Al3As2Sb [Cm], +1% biaxial strain in the (001) plane / DFT-LDA (remark: doubtful) / hole conductivity effective mass (directional harmonic mean): 0.226 mₑ